DFT results

[MS0] Mg2CdZnTe4 (R3m): formation energy = -0.70 eV/atom